{"formula": "triclinic NbMoO₃BrF₄", "sg": "P1̄, No. 2", "xc": "rev-vdW-DF2", "volume per atom [Å³ per atom]": 18.0}
{"formula": "monoclinic Mn₂TiO₅", "sg": "Cc, No. 9", "xc": "r²SCAN+U", "net spin moment [μB per atom]": 1.00}
{"formula": "trigonal ScIn₃O₃", "sg": "P3, No. 143", "xc": "r2SCAN meta-GGA", "formation enthalpy [eV atom⁻¹]": -1.97}
{"formula": "triclinic MoS₄", "sg": "P1, No. 1", "xc": "HSE06 hybrid DFT", "theoretical energy gap [eV]": 2.07, "experiment": "MoS4 (amorphous): optical gap 1.55 eV (film, S/Mo ratio approximately 4, pulsed laser deposited, Tauc plot)"}
{"formula": "Mo2N3", "sg": "P63/mmc", "case": "(0001) surface", "xc": "r2SCAN meta-GGA", "surface energy [J/m2]": 0.06}
{"formula": "monoclinic Ca₃N₂", "sg": "C2/m, No. 12", "xc": "r2SCAN meta-GGA", "volume per atom [Å³ per atom]": 17.1}
{"formula": "orthorhombic Hf₃In₂Ga", "sg": "Cmcm, No. 63", "xc": "r2SCAN meta-GGA", "volume per atom [Å³ per atom]": 20.4}
{"formula": "trigonal Sc₂Cr₃S₁₂(112̄1)", "sg": "P321, No. 150", "xc": "r2SCAN meta-GGA", "remark": "perhaps lowered by a distortion", "surface energy [J/m2]": 0.39}
{"formula": "monoclinic CrVSiO₅", "sg": "C2/c, No. 15", "xc": "r2SCAN meta-GGA", "largest altermagnetic band splitting [eV]": 0.31, "avg. altermagnetic splitting ΔE_avg [eV]": 0.073, "E(lowest non-altermagnetic order) − E(lowest altermagnetic order) [meV per magnetic atom]": 0.8}
{"formula": "triclinic Cu₂FeF₆", "sg": "P1̄, No. 2", "xc": "r²SCAN+U", "max. atomic moment [μ_B]": 3.46, "μ_0M_s [T]": 0.00, "lowest energy among non-FM spin configurations, referenced to FM [meV per magnetic atom]": -22}
{"formula": "rhombohedral B₆Sb", "sg": "R3̄m, No. 166", "xc": "r2SCAN meta-GGA", "mass per unit volume [g/cm^3]": 4.29, "decomposition energy ΔE_d (compound minus competing phases) [meV atom⁻¹]": 1, "atomisation energy per atom [eV atom⁻¹]": 5.67}
{"formula": "orthorhombic HfMn₄Si₃", "sg": "Cmcm, No. 63", "xc": "r2SCAN meta-GGA", "net spin moment [μB per atom]": 0.00}